First-principles data

compound & space group & system & method & remark & E_vac − E_F [eV] \\
\hline
(10-10)-oriented intermetallic Fe2PtNi surface & R-3m & 4.5 Å film & DFT-HSE06 & - & 4.59 \\
calcium gold indium germanide (Ca3AuIn3Ge2) & P-62m & (10-10) face, 6.3 Å film & DFT-PBEsol & - & 3.53 \\
(100)-oriented intermetallic Mg5In surface & Amm2 & 8.1 Å film & TM & - & 3.51 \\
Zr5RuCo4 & P4/mmm & (110) surface, 4.5 Å film & DFT-PBEsol & - & 3.80 \\
(100)-oriented intermetallic CrRu3 surface & Imm2 & 4.0 Å film & DFT-r2SCAN & doubtful: a missing or small moment may come from starting with too little spin, or none & 4.35 \\
PtNi2Si3 & R3m & (11-20) surface, 7.4 Å film & MS0 & doubtful: the cells may differ in a second way, such as a distortion that only some of them made, so their differences needn't come from the stated change & 4.90 \\
intermetallic Y3PtIn3Sn2 & - & film with its surfaces parallel to the (10-10) planes, about 13 Å thick (on the ordered crystal's own axes) & DFT-r2SCAN & - & 3.55 \\
WCo5 & P-62m & (10-10) surface, 7.5 Å film & DFT-HSE06 & doubtful & 4.75 \\
(100)-oriented CrB-type GaSc surface & - & 11.9 Å film & DFT (LDA) & - & 3.70 \\
MgTi2Nb & P4/mmm & (110) surface, 11.7 Å film & DFT-HSE06 & - & 4.26 \\
iridium bismuth oxide (IrBiO4) & - & film with its surfaces parallel to the (001) planes, about 7 Å thick (on the ordered crystal's own axes) & DFT-r2SCAN & - & 5.37 \\
intermetallic PdCuZnAl & - & film with its surfaces parallel to the (110) planes, about 11 Å thick & DFT-PBEsol & - & 4.83 \\
niobium nitride (Nb3N) & Pnma & (100) face, 8.2 Å film & DFT-PBEsol & - & 3.73 \\
(111)-oriented intermetallic Fe3Sn surface & Pm-3m & 8.6 Å film & TM & - & 4.52 \\
TaIrZn2 & I-4m2 & (100) surface, 10.4 Å film & DFT (LDA) & - & 4.97 \\
intermetallic PdCu3 & - & film with its surfaces parallel to the (100) planes, about 7 Å thick, with Cd for the outermost Cu & SG4 & - & 3.89 \\
Mg4CuO5 & I4/mmm & (110) surface, 6.3 Å film & DFT-PBEsol & doubtful & 3.86 \\
HfNb3CN2 & Imm2 & (010) surface, 11.1 Å film & DFT-HSE06 & - & 3.19 \\
TaRu3Al2 & P4/mmm & (110) surface, 4.3 Å film & DFT-PBEsol & - & 4.75 \\
intermetallic AuGa2 & - & film with its surfaces parallel to the (111) planes, about 10 Å thick, with Sb for the outermost Ga & DFT-PBEsol & - & 4.21 \\
(001)-oriented FePTe surface & P21/c & 13.7 Å film & HISS & - & 4.84 \\
(11-20)-oriented intermetallic MgScIr2Ga2 surface & P-3m1 & 4.3 Å film & DFT-r2SCAN & - & 4.17 \\
hafnium gallium nitride (Hf3GaN) & Cmcm & (110) face, 9.5 Å film & DFT-PBEsol & - & 3.53 \\
(101)-oriented intermetallic Ta5Fe surface & P4/mmm & 12.1 Å film & r²SCAN+rVV10 & - & 3.81 \\